DFT results

Crystal	Symmetry	Case	Functional	Remark	Defect formation enthalpy ΔHf [eV]
Rh6SnSb	Fm-3m	neutral Sn vacancy, 32-atom cell, from the pure elements	hybrid DFT (HSE06)	doubtful: it includes the strain energy of another functional's geometry	4.7
triclinic LaFeAl11	#2	neutral hydrogen at an interstitial site, 26-atom cell, μi = μi(pure element)	OFR2	doubtful: it includes the strain energy of another functional's geometry	0.2
monoclinic Ba8RhPtAg2	#10	neutral vacancy on the silver sublattice, 24-atom cell, μi = μi(pure element)	hybrid DFT (HSE06)	doubtful: it includes the strain energy of another functional's geometry	0.2
tetragonal MgLa2Zn3Al4	#115	neutral vacancy on the zinc sublattice (4-fold site), 30-atom cell, μi = μi(pure element)	DFT (r2SCAN)	-	2.3